Calculated properties

free-standing HfO₂ slab (parent phase: polar orthorhombic Pca21, orientation: (001), cation layers: 6), polar axis ∥ c, 1 (O → 2 Cl)/26 Å² on each face, +/− faces defined by as-cut P
functional: r²SCAN+rVV10
remark: not checked against measurements; the film left that phase as it relaxed, and what it became depends on the search
mean bond length of Cl bound to 1 cation (at the polarization's positive face): 2.37 Å
mean Bader charge of Cl bound to 1 cation (at the polarization's positive face): -0.62 e
average bond length of 2-fold coordinated Cl at the positive polar surface: 2.53 Å
average Bader charge of 2-fold coordinated Cl on the positive polar surface: -0.65 e
average bond length of 2-fold coordinated O at the positive polar surface: 1.93 Å
average Bader charge of 2-fold coordinated O on the positive polar surface: -1.21 e